First-principles data

Mo–W pair (neutral atoms, isolated), lowest-energy state found, classical scattering from the repulsive branch, Mo incident on W at rest, as a function of laboratory energy | scalar-relativistic r2SCAN (remark: not checked against measurements) | nuclear stopping cross section per target atom at a projectile energy of 152 eV 318 eV Å² | nuclear stopping cross section per target atom at a projectile energy of 457 eV 655 eV Å² | nuclear stopping cross section per target atom at a projectile energy of 1522 eV 1310 eV Å² | nuclear stopping cross section per target atom at a projectile energy of 4566 eV 2200 eV Å²
wurtzite gallium nitride (space group P6$_3$mc, No. 186), As$_{N}$ defect, charge +1, spin 1/2, about C1 symmetry, nucleus: Ga with 4 N at 1.96 to 1.97 Å, 3.27 Å from the atom with the most spin | PBEsol on HSE06 geometries (remark: the sign means little, as η is near 1) | C$_Q$(⁶⁹Ga) -3.54 MHz
IrO/Ir(111) adsorption system | rev-vdW-DF2 (remark: this method missed its lab check) | formation energy referenced to solid Ir and gas-phase H$_2$O and H$_2$ 1.27 eV
decomposition of adsorbed P(CH$_3$)$_3$ to adsorbed P(CH$_3$)$_2$ and adsorbed CH$_3$ on Al-terminated θ-CuAl$_2$(001) | optB88-vdW//rev-vdW-DF2 (remark: not checked against measurements) | reaction energy with each species adsorbed separately -0.27 eV
molybdenum (space group Im$\bar{3}$m, No. 229), Al_Mo + C_i defect complex, 108 atoms in the defect-free supercell | RPBE on rescaled r2SCAN geometries (remark: not checked against measurements; the interaction reaches far, so further shells and periodic images may matter; only an order of magnitude, with no vibrational entropy) | log10 of the equilibrium association constant K = [XY]/([X][Y]) in dilute solution at 100 °C (pair and free-solute concentrations per host atom) 5.0 | log10 of the equilibrium association constant K = [XY]/([X][Y]) in dilute solution at 400 °C (pair and free-solute concentrations per host atom) 2.9
a-SiO$_2$ slab with 4.1 surface OH per nm², full inhibitor layer of benzoic acid (bound by PhCOOH + OH* → C7H5O2* + H2O), 3.4 molecules per nm² in a 1.45 nm² surface cell | optB88-vdW//r2SCAN+rVV10 (remark: r2SCAN+rVV10 missed its lab check on layers' densities and losses; one patch of a glass that a learned potential made; the slab has a lower form) | mean per-molecule reaction energy (ΔE) -0.22 eV | reaction energy for refilling the vacancy left by the most weakly bound molecule -0.10 eV
amorphous Al2O3 with 7.2 OH per nm², reaction HfCpCl3 → Hf(C5H5)Cl2* + Cl* (with one of the surface's OH pulled off it and onto the Hf in the product's settled form; HfCpCl3 = trichloro(cyclopentadienyl)hafnium), 1.11 nm² cell, gas at 10 Pa | transition-state theory on rev-vdW-DF2//r2SCAN+rVV10 (remark: this method missed its lab check on sticking probabilities; includes a surface proton's move; one patch of a glass that a learned potential made; other bonds change too; the product can fall back, so it assumes a further step that takes 1 s; the saddle may be that of another motion; the slab has a lower form) | log10 of the net rate per site in s⁻¹ at 150 °C, ignoring competing reactions -4.5 | log10 of the net rate per site in s⁻¹ at 250 °C, ignoring competing reactions -4.8 | log10 of the net rate per site in s⁻¹ at 350 °C, ignoring competing reactions -6.4 | log10 of the net rate per site in s⁻¹ at 450 °C, ignoring competing reactions -7.6
m-ZrO$_2$($\bar{1}$11) hydroxylated with 4.5 bridging OH nm⁻², HfCl4 adsorbed on a full inhibitor layer of aniline (bound by aniline + OH* → C6H6N* + H2O; 2.3 per nm²), less one molecule per cell,, 1.33 nm² periodic slab model | optB88-vdW//r2SCAN+rVV10 (remark: not checked against measurements; includes a rearrangement of the surface) | energy change on adsorption of the intact molecule (negative if bound) -2.69 eV
amorphous InGaZnO$_4$ quenched at 270 K/ps, Zn atom (bonded to 4 O; 2.93 Å from the defect) at an O vacancy holding one H (charge +1; as H on metal; the missing O was bonded to 1 In and 3 Zn; nearest metals Zn at 1.9 Å, Zn at 2.3 Å, In at 2.6 Å, Zn at 2.9 Å and Ga at 3.2 Å) | DFT-r2SCAN (remark: such values missed their lab check; a learned potential made the glass; includes a lasting rearrangement of the glass; the sign means little, as η is near 1) | ⁶⁷Zn C_Q 24.0 MHz | quadrupole asymmetry parameter η 0.91
gas-phase reaction ZnMe(OtBu) → ZnMe + OtBu | ωB97M-V//PBE0-D3(BJ) (remark: not checked against measurements; unsure, as CCSD(T) disagrees) | bond dissociation energy at 298 K (as an enthalpy) 370.8 kJ mol⁻¹ | ΔG$_{rxn}$ at 298 K and 1 bar 325 kJ mol⁻¹ | ΔG$_{rxn}$ at 500 K and 1 bar 291 kJ mol⁻¹ | ΔG$_{rxn}$ at 700 K and 1 bar 257 kJ mol⁻¹
rupture of the Si–O bond of the HSQ model compound SiH(OSiH$_3$)$_2$–OSiH$_3$ by the combined action of HF and H$_3$O⁺ in aqueous media, associative route in 1 M pre-associated etchant with 3 extra explicit solvent waters | ωB97M-V/C-PCM//B3LYP-D4 (remark: this method missed its lab check) | free energy of the pre-reaction complex with respect to the isolated reactants at 25 °C 44.4 kJ mol⁻¹ | free energy of TS1 with respect to the isolated reactants at 25 °C (Si–F formation with 3 H transfers) 85.6 kJ mol⁻¹ | free-energy difference at 25 °C (first intermediate, an adduct, minus separated reactants) 53.5 kJ mol⁻¹ | second-intermediate free energy referenced to the free reactants (adduct, 25 °C) 55.2 kJ mol⁻¹ | free energy of the product complex with respect to the isolated reactants at 25 °C 27.9 kJ mol⁻¹
polar orthorhombic (Pca2_1) Hf$_{0.5}$Zr$_{0.5}$O$_2$, Al on 6.25% of cation sites, compensating O vacancies on 1.56% of O sites, uncompensated O vacancies on 1.56% of O sites, σ = 0, Hf$_{15}$Zr$_{15}$Al$_2$O$_{62}$ SQS (one configuration), monodomain, direction 1 = longest axis, direction 3 = +P defined from the fluorite structure | DFT-r2SCAN (remark: not checked against measurements) | e$_{33}$ -1.27 C m⁻² | e$_{31}$ -1.87 C m⁻² | e$_{32}$ -1.42 C m⁻² | e$_{15}$ -0.41 C m⁻² | e$_{24}$ 0.89 C m⁻²
a-In–Ga–Zn–O with cation ratio In:Ga:Zn = 2:1:1, Ga atom (with a share of the trapped electrons; neighbours O at 1.82, 1.90 and 1.95 Å; nearest metal In at 2.71 Å; 1.67 Å from the defect) at an O vacancy (charge 0; the missing O was bonded to 1 In and 2 Ga; nearest metals In at 1.5 Å, Ga at 1.7 Å, Ga at 2.8 Å, Zn at 3.2 Å and Zn at 3.3 Å) | LAK ΔSCF on r2SCAN geometries (remark: not checked against measurements; a learned potential made the glass) | ΔBE(Ga 2p) relative to the Ga mean in the defect-free film -0.37 eV
Al(CH$_3$CH(CH$_2$)CH$_3$)2Cl adsorbed on the Al-terminated RuAl(100) surface | rev-vdW-DF2 (remark: this method missed its lab check on binding energies) | harmonic-oscillator adsorption free energy at 10 Pa, 200 °C -0.57 eV | harmonic-oscillator adsorption free energy at 10 Pa, 300 °C -0.26 eV | harmonic-oscillator adsorption free energy at 10 Pa, 400 °C 0.04 eV
silicon (100) surface, 2×1 dimer reconstruction, with one hydrogen atom on each dimer atom, reaction Si-H* + TiI4 → Si-I* + TiHI3, 1.18 nm² periodic slab model | r2SCAN+rVV10 (remark: not checked against measurements) | adsorbed-product state energy with respect to the isolated reactants 0.22 eV | overall reaction energy, separated reactants to separated products 0.93 eV | gaseous product desorption energy 0.71 eV
gas-phase reaction [B(iPr)3]2 → 2 B(iPr)3 | r2SCAN-D4//PBE0-D3(BJ) (remark: not checked against measurements; the dimer is a loose pair) | enthalpy change of dissociation at 298 K 12.8 kJ mol⁻¹
Fe(CO)$_5$ in solid form, molecular crystal, space group C2/c, Z = 2 in the primitive cell | rev-vdW-DF2 (remark: this method missed its lab check on differences between like compounds) | change in zero-point vibrational energy (ZPVE) upon sublimation -2.4 kJ mol⁻¹
amorphous MoO3 with 4.1 OH per nm² (a model of molybdenum's native oxide), tetrakis(dimethylamido)hafnium adsorbed on a full inhibitor layer of acetic acid (bound by AcOH + OH* → C2H3O2* + H2O; 4.1 per nm²), less one molecule per cell,, 1.46 nm² cell | rev-vdW-DF2//r2SCAN+rVV10 (remark: not checked against measurements; a structure isn't fully relaxed; its electronic state is in doubt; one patch of a glass that a learned potential made; the reference layer relaxed to a lower form) | energy change on adsorption of the intact molecule (negative if bound) -1.33 eV
gaseous HfH4⁺, doublet, rearranged, cation of: hafnium tetrahydride | ωB97X-D3(BJ) | d$_{min}$(Hf–H) 1.799 Å
single-layer NbOI$_2$ with the NbOI$_2$ structure, in a form with no polar shift, on the polar form's lattice | HSE06 on r2SCAN+rVV10 geometries (remark: not checked against measurements) | relative energy (polar phase set to zero) 57.17 meV per 8-atom cell
wz-GaN with a cation-site Sc concentration of 16.7%, uniform switching path through layered-hexagonal, (0001) film, ε$_{biax}$ = -1%, one quasirandom Ga$_{40}$Sc$_8$N$_{48}$ cell | DFT (LDA) | P$_s$ along c (ΔP/2) 133.1 μC/cm²
HfO$_2$/SiO$_2$/Si(001), interstitial H (charge +1; 7.8 Å into the Si from the Si/SiO2 interface at the channel's lower face; nearest its centre are H at 0.0 Å, Si at 1.6 Å and Si at 1.6 Å) in a stack | PBEsol on HSE06 geometries (remark: atoms' shifts narrowly missed their lab check; one small model of the interface) | defect-induced Si 2p core-level binding energy shift (initial-state approximation, mean of 3 atoms at 4.0 Å from the defect centre) 0.25 eV | initial-state Si 2p BE with the defect minus that without it, for one atom 4.1 Å from the defect center 0.26 eV
a-In–Ga–Zn–O with cation ratio In:Ga:Zn = 5:1:3, O atom (bonded to 2 In and 2 Zn; 3.59 Å from the defect) at interstitial H (charge +1; as a hydroxyl; nearest metals Zn at 2.3 Å, Zn at 2.6 Å, In at 2.6 Å, In at 2.6 Å and Ga at 2.8 Å) | LAK on r2SCAN geometries (remark: such values missed their lab check; a learned potential made the glass) | ¹⁷O quadrupole coupling constant (C_Q) -2.18 MHz
an isolated pair of neutral Ni and Rb atoms, lowest electronic state found, relative to the separate atoms | scalar-relativistic r2SCAN (remark: not checked against measurements) | pair potential V(r) at r = 1.2 Å 39.93 eV | pair potential V(r) at r = 1.3 Å 24.52 eV | pair potential V(r) at r = 1.4 Å 14.77 eV | pair potential V(r) at r = 1.5 Å 8.664 eV | pair potential V(r) at r = 1.6 Å 4.903 eV | pair potential V(r) at r = 1.8 Å 1.320 eV